Calculated properties

According to DFT-r2SCAN, a Ga atom (bonded to 4 O; 3.24 Å from the defect) at an O vacancy (charge 0; the missing O was bonded to 3 In; nearest metals In at 1.8 Å, In at 1.9 Å, In at 2.3 Å, Ga at 3.2 Å and Zn at 3.6 Å) in low-density a-InGaZnO₄ model with ρ = 4.75 g·cm⁻³ (remark: not checked against measurements; a learned potential made the glass; with the core hole its sign may differ) has an initial-state Ga 1s binding-energy shift (relative to its element's mean in the defect-free film) of -0.09 eV and an initial-state Ga 1s binding-energy shift (relative to the same atom without the defect) of 0.05 eV.